DFT results

OH-terminated amorphous SiO2 (4.1 OH nm⁻²), band of the Hf-N stretch of N bonded to two C and Hf (mixed with the rock of CH3 bonded to C; the higher in wavenumber of 2 such; one mode per cell) at the reacting site before the step O-H* + O-Hf(NEtMe)3* → (O)2Hf(NEtMe)2* + HNEtMe (earlier: Hf(NEtMe)4 binds at O-H and loses NEtMe as HNEtMe), cell area 1.5 nm² | PBEsol (remark: not checked against measurements; one small patch, and a learned potential made the glass) | out-of-plane IR intensity per cell: 15 km/mol